First-principles data

SrB6 in Pm-3m, (110) surface, 14.7 Å film | DFT (LDA) (remark: doubtful: it includes the strain energy of another functional's geometry) | surface energy: 3.16 J/m2
(11-20) ordered Cd0.25Zn0.75S surface in P3m1, thickness t = 9.8 Å | PBE+D3(BJ) (remark: doubtful: it includes the strain energy of another functional's geometry) | surface energy: 0.66 J/m2